First-principles data

Crystal & Symmetry & System & Method & Remark & ⁶⁹Ga principal hyperfine coupling constant (smallest in magnitude) [MHz] & Intermediate-magnitude principal value of the ⁶⁹Ga hyperfine tensor [MHz] & Largest-magnitude principal value of the ⁶⁹Ga hyperfine tensor [MHz] \\
\hline
wurtzite GaN & P63mc & Ca on Ga's site next to a vacancy of N, charge +1, spin 1/2, about Cs symmetry, nucleus: Ga with 4 N at 1.92 to 1.99 Å, 5.31 Å from the atom with the most spin, mean of 2 alike & hybrid DFT (HSE06) & rough, as it's sensitive to the k-mesh; the isotropic part lacks core polarization & 19.4 & 19.6 & 24.1 \\
β-gallia & C2/m, no. 12 & Ge on the Ga site paired with Fe on the Ga site, charge +1, spin 5/2, on the Ga site with 4 O at a mean 1.84 Å and the Ga site with 6 O at a mean 2.00 Å, about C1 symmetry, nucleus: Ga with 4 O at 1.83 to 1.86 Å, 3.28 Å from the atom with the most spin & hybrid DFT (HSE06) & the isotropic part lacks core polarization & 4.03 & 4.65 & 6.76 \\
zinc blende gallium monoarsenide & F$\bar{4}$3m, no. 216 & As vacancy paired with C on the As site, charge +1, spin 1/2, about Cs symmetry, nucleus: Ga with 4 As at 2.45 to 2.48 Å, 4.0 Å from the atom with the most spin, mean of 2 alike & hybrid DFT (HSE06) & this charge is never the stable one; the isotropic part lacks core polarization & 57.6 & 58.8 & 69.2 \\
zinc blende gallium monophosphide & F$\bar{4}$3m, no. 216 & Os on the Ga site, charge 0, spin 1/2, about C3v symmetry, nucleus: Ga with 4 P at 2.36 Å, 7.78 Å from the atom with the most spin, mean of 3 alike & hybrid DFT (HSE06) & the isotropic part lacks core polarization & 19.3 & 19.7 & 22.3 \\
wurtzite AlN & P63mc & Ga on Al's site next to Mg on Al's site, charge 0, spin 1/2, about Cs symmetry, nucleus: Ga with 4 N at 1.92 to 1.96 Å, part of the defect, 1.96 Å from the atom with the most spin & hybrid DFT (HSE06) & the isotropic part lacks core polarization & -91.0 & -97.9 & -98.0 \\